At the r²SCAN+U level, Na₃O₁₂S₃V (space group P1̄) shows an elastic constant (C44) of 30.5 GPa, an elastic constant (C55) of 23.7 GPa, an elastic constant (C66) of 27.0 GPa, an elastic constant (C14) of 0.1 GPa, an elastic constant (C15) of -4.2 GPa and an elastic constant (C16) of -2.4 GPa.

According to r²SCAN, B₆CaO₁₈SnSr₆ (space group R3̄) has an elastic constant (C15) of 9.5 GPa.

According to r²SCAN+rVV10, C₁₀H₁₆Cu₃N₁₀Zn (space group P1̄) has an elastic constant (C24) of 2.1 GPa, an elastic constant (C25) of 0.0 GPa, an elastic constant (C26) of 1.1 GPa, an elastic constant (C34) of 2.4 GPa, an elastic constant (C35) of 3.5 GPa and an elastic constant (C36) of -2.1 GPa.

At the r²SCAN level, intermetallic Y₃Au₂ (space group P4/mbm) (remark: elastically unstable) shows an elastic constant (C11) of 73.0 GPa, an elastic constant (C12) of 103 GPa, an elastic constant (C13) of 62.2 GPa, an elastic constant (C33) of 102 GPa, an elastic constant (C44) of 25.7 GPa and an elastic constant (C66) of 11.0 GPa.

According to r²SCAN, vanadium indium carbide (V₂InC) (space group P6₃/mmc) has an elastic constant (C11) of 320 GPa, an elastic constant (C12) of 84.3 GPa, an elastic constant (C13) of 98.8 GPa, an elastic constant (C33) of 294 GPa and an elastic constant (C44) of 115 GPa.

At the r²SCAN level, calcium manganese phosphide (CaMn₆P₄) (space group P6̄m2) shows an elastic constant (C11) of 160 GPa, an elastic constant (C12) of 13.5 GPa, an elastic constant (C13) of 27.1 GPa, an elastic constant (C33) of 127 GPa and an elastic constant (C44) of 62.9 GPa.

At the r²SCAN level, HfV2Al4 (space group I4/mmm) shows an elastic constant (C11) of 238 GPa, an elastic constant (C12) of 105 GPa, an elastic constant (C13) of 47.5 GPa, an elastic constant (C33) of 257 GPa, an elastic constant (C44) of 97.7 GPa and an elastic constant (C66) of 133 GPa.

According to r²SCAN, La3PtAl3Ge2 (space group P-62m) has an elastic constant (C11) of 79.6 GPa, an elastic constant (C12) of 76.3 GPa, an elastic constant (C13) of 56.9 GPa, an elastic constant (C33) of 167 GPa and an elastic constant (C44) of 73.6 GPa.

At the r²SCAN level, intermetallic Zr₄AuIn₃ (space group P4/mmm) shows an elastic constant (C11) of 161 GPa, an elastic constant (C12) of 71.8 GPa, an elastic constant (C13) of 86.6 GPa, an elastic constant (C33) of 156 GPa, an elastic constant (C44) of 82.4 GPa and an elastic constant (C66) of 40.1 GPa.

At the r²SCAN+rVV10 level, C₂₄H₁₆Cd₂N₁₈ (space group P1̄) shows an elastic constant (C24) of -1.6 GPa, an elastic constant (C25) of -0.9 GPa, an elastic constant (C26) of 3.7 GPa, an elastic constant (C34) of -3.4 GPa, an elastic constant (C35) of -2.8 GPa and an elastic constant (C36) of -0.1 GPa.

According to r²SCAN, Ca2Au2GaAl3 (space group Cm) has an elastic constant (C11) of 124 GPa, an elastic constant (C12) of 53.8 GPa, an elastic constant (C13) of 27.1 GPa, an elastic constant (C22) of 152 GPa, an elastic constant (C23) of 71.0 GPa and an elastic constant (C33) of 119 GPa.

At the r²SCAN+rVV10 level, C₆H₅NO₅S (space group P1̄) shows an elastic constant (C11) of 44.6 GPa, an elastic constant (C12) of 18.1 GPa, an elastic constant (C13) of 20.6 GPa, an elastic constant (C22) of 55.4 GPa, an elastic constant (C23) of 11.9 GPa and an elastic constant (C33) of 29.0 GPa.